Calculated properties

Within MACE-MPA-0 (machine-learned potential), Mn₂Co₃Ni₃ in P4̄m2 (-1% uniaxial strain along [001]) is found to have a V/N of 11.4 Å^3/atom.

WMoS2Se2 in P3m1 was studied in GFN1-xTB (tight binding), where its V/N equals 18.1 Å^3/atom.